First-principles data

Nb3Al in Pm-3n, No. 223, isolated [100] nanowire with a diameter of 0.59 nm, made, 8 atoms/cell, cell formula Al2Nb6 by DFT-r2SCAN (remark: magnetic here, unlike the bulk, perhaps spuriously; functionals differ widely on its moments; another spin state competes) => largest atomic moment, m_max 0.47 μ_B, algebraically smallest magnetic moment on any atom (largest moment defined as positive) -0.01 μ_B, signed sum of atomic magnetic moments in the 8-atom cell 0.91 μ_B
ALD surface step Mo(CO)6* + O* → Mo(CO)5* + CO2* on Mo(321) with 10.8 nm⁻² of preadsorbed O, periodic surface cell of 1.67 square nanometres by harmonic transition-state theory on r2SCAN+rVV10//rev-vdW-DF2 (remark: the same calculation in rev-vdW-DF2 missed its lab check on clean surfaces' barriers; an adsorbed state may be short-lived; the barrier may be too high, as the path starts above the reactants' lowest state; may be too fast, as any rise to the separated fragments isn't counted) => base-10 logarithm of the per-site forward rate constant in s⁻¹ at 200 °C and unit coverages -24.3, base-10 logarithm of the per-site forward rate constant in s⁻¹ at 300 °C and unit coverages -18.2, base-10 logarithm of the per-site forward rate constant in s⁻¹ at 400 °C and unit coverages -13.8
cubic diamond (C), Hg_C, charge 0, spin 1, about C2v symmetry, nucleus: C with 4 C at 1.52 to 1.55 Å, 2.28 Å from the atom with the most spin, mean of 6 alike by PBEsol on HSE06 geometries => A_iso(¹³C) 14.9 MHz, anisotropic ¹³C HFC A_aniso (A∥ = A_iso + 2A_aniso) 2.20 MHz, Voronoi atomic spin population ρ 0.034 electrons
the reaction Ru(acac)2(CO)2* → Ru(acac)2(CO)* + CO* on Ru(0001) precovered with 23.9 B per nm², 1.59 nm² cell, acac: acetylacetonate by harmonic transition-state theory on optB88-vdW//rev-vdW-DF2 (remark: the same calculation in rev-vdW-DF2 missed its lab check on clean surfaces' barriers; the surface itself rearranges; the barrier may be too high, as the path starts above the reactants' lowest state; the saddle has no imaginary mode on a rigid slab; the search may have missed a lower arrangement of the layer; may be too fast, as any rise to the separated fragments isn't counted) => log10(k_f/s⁻¹) at 200 °C 1.2, log10(k_f/s⁻¹) at 300 °C 3.3, log10(k_f/s⁻¹) at 400 °C 4.8
amorphous In-Ga-Zn oxide (In:Ga:Zn = 1:2:1), Ga atom (bonded to 4 O at 1.83 to 1.96 Å), defect-free, quenched sample 8 by LAK on r2SCAN geometries (remark: such values missed their lab check; a learned potential made the glass) => gallium-71 quadrupolar coupling C_Q -15.3 MHz
Ge, P_Ge-P_Ge associate, spin state with total moment 1 μB for defect charge +1 and 0 μB for defect charge 0 by DFT-r2SCAN (remark: the pair isn't bound at some charges; such values missed their lab check) => spectral width of the emission at T = 0 K (e⁻ capture, initial q = +1) 0.07 eV
GaAs, N_As-H_i associate, spin-polarized, total moment 1 μB at charge state 0 and 0 μB at charge state -1, not the lowest-energy structure but a metastable one at charge state 0 by DFT-r2SCAN (remark: one vibration describes it poorly; such values missed their lab check) => effective vibrational energy ħΩ of the charge 0 state along the 0/-1 configuration coordinate 15 meV, Huang–Rhys factor S for relaxation in charge state -1 from the geometry of charge state 0 34, effective vibrational energy ħΩ of the charge -1 state along the 0/-1 configuration coordinate 20 meV
InP(110) surface without adsorbates, recoil ejection of In from the surface, θ = 25° from the outward normal, φ random over open azimuths, In with 3 In-P surface bonds sitting 0.64 Å beneath the highest atom, 1.47 nm² cell, T = 0 K by DFT-r2SCAN (remark: on a coarse k-mesh that may miss the band edges) => calculated E_g (slab, before recoil) 1.90 eV
In-Ga-Zn oxide (amorphous, 5:1:3 metal atomic ratio), Zn atom (bonded to 4 O; 2.78 Å from the defect) at interstitial H (charge -1; as H on metal; nearest metals In at 1.8 Å, In at 1.9 Å, Zn at 2.8 Å, Ga at 2.9 Å and Zn at 3.2 Å) by LAK on r2SCAN geometries (remark: such values missed their lab check; a learned potential made the glass; usually not the lowest form at this charge) => ⁶⁷Zn quadrupole coupling constant (C_Q) -19.6 MHz
monoclinic HfO2, Al_Hf-Cu_i associate, charge state -2 by DFT-r2SCAN => net atomic charge from Bader analysis for one Hf atom 4.0 Å from the center of the defect 2.57 e, net atomic charge from Bader analysis for one O atom 4.1 Å from the center of the defect -1.36 e, net atomic charge from Bader analysis for one O atom 5.6 Å from the center of the defect -1.30 e, net atomic charge from Bader analysis for one Hf atom 5.7 Å from the center of the defect 2.63 e, net atomic charge from Bader analysis for one Hf atom 5.9 Å from the center of the defect 2.64 e
Ag_i in amorphous Si4O5N2, charge state +1, averaged over cells by DFT-r2SCAN (remark: not checked against measurements; a learned potential made the glass) => ΔE‡ for 10 Å migration from the lowest-energy site 0.94 eV
alpha-Al2O3 in R-3c, No. 167, Cr_Al, charge -2, spin 5/2, about C3 symmetry, nucleus: Al with 6 O at 1.78 to 2.00 Å, 3.85 Å from the atom with the most spin, mean of 3 alike by DD-PBE0 on HSE06 geometries (remark: the isotropic part lacks core polarization) => isotropic hyperfine parameter a for ²⁷Al 1.18 MHz, ²⁷Al anisotropic hyperfine constant b (A∥ = a + 2b) 0.34 MHz
In-Ga-Zn oxide (amorphous, 2:1:2 metal atomic ratio), Zn atom (bonded to 4 O; 3.93 Å from the defect) at interstitial H (charge -1; as a hydroxyl; nearest metals In at 2.7 Å, Zn at 2.7 Å, Zn at 2.7 Å, Ga at 2.9 Å and Zn at 3.0 Å) by HSE06 on r2SCAN geometries (remark: such values missed their lab check; a learned potential made the glass; metals trap two of the electrons, and in HSE06 such forms are almost never as stable as charge +1; includes a lasting rearrangement of the glass) => ⁶⁷Zn quadrupole coupling constant (C_Q) -27.4 MHz
β-Si3N4 in P63/m, No. 176, Hf_Si-P_Si associate, charge -1, atom: P with 3 N at 1.62 to 1.71 Å and 2 Si at 2.47 Å, part of the defect by DFT-r2SCAN => ground-state q_Bader(P) 2.11 e
wurtzite AlN in P63mc, S on N's site next to a vacancy of N, charge +1, spin 1/2, about C1 symmetry, nucleus: S with 4 Al at 2.21 to 2.27 Å, part of the defect, 2.27 Å from the atom with the most spin by DFT-HSE06 (remark: the isotropic part lacks core polarization) => ³³S HFC tensor principal component (smallest in magnitude) 1.84 MHz, ³³S HFC tensor principal component (intermediate in magnitude) 2.02 MHz, largest-magnitude principal value of the ³³S hyperfine tensor 2.27 MHz
sulfur adatom on a single layer of InSe in vacuum, with no substrate by r2SCAN+rVV10 => thermodynamically stable charge state with the Fermi level at mid-gap 0.00 e